Computed values

Calculations on ZnSc2O4 [Pnma] with DD-RSH-CAM with spin-orbit coupling yield a theoretical excess of the least direct gap over the band gap by DD-RSH-CAM of 0.08 eV.
With DD-RSH-CAM with spin-orbit coupling, we obtain for Mg3ZnTe4 [P-43m] a theoretical excess of the least direct gap over the band gap by DD-RSH-CAM of 0.00 eV.
Calculations on ScO2 [C2/m] with DD-RSH-CAM yield a theoretical excess of the least direct gap over the band gap by DD-RSH-CAM of 0.15 eV.
Calculations on CaSc2Te4 [Pnma] with DD-RSH-CAM with spin-orbit coupling yield a theoretical excess of the least direct gap over the band gap by DD-RSH-CAM of 0.00 eV.
Calculations on calcite-type zinc carbonate with DD-RSH-CAM with spin-orbit coupling yield a theoretical excess of the least direct gap over the band gap by DD-RSH-CAM of 0.86 eV.
Calculations on K3AlO3 [C2/m] with DD-RSH-CAM yield a theoretical excess of the least direct gap over the band gap by DD-RSH-CAM of 0.00 eV.